DFT results

| Crystal | Symmetry | Case | Functional | Maximum local magnetic moment (PBEsol+U+V) [μB] |
|---|---|---|---|---|
| trigonal LiCoAlF6 (lithium cobalt aluminum fluoride) | P312 | - | PBEsol+U+V (U and V by linear response) | 2.66 |
| VTcCl6 | P312 | element: Tc | PBEsol+U+V (U and V by linear response) | 2.47 |